{"compound": "ordered Ge₀.₇₅Si₀.₂₅", "space_group": "P6₃mc", "method": "r2SCAN", "remark": "doubtful: it includes the strain energy of another functional's geometry", "formation energy per atom [eV per atom]": 0.03}
{"compound": "Ru₄PbSi₃", "space_group": "R3", "method": "PBEsol", "formation energy per atom [eV per atom]": -0.25}
{"compound": "PdNi₆", "space_group": "Immm", "method": "PET-OMat-S (machine-learned potential)", "formation energy per atom [eV per atom]": 0.02}
{"compound": "delta3-MoN", "experiment": "MoN (phase not stated): formation enthalpy -17 kcal/mol", "method": "r2SCAN", "remark": "doubtful: it includes the strain energy of another functional's geometry", "formation energy per atom [eV per atom]": -0.53}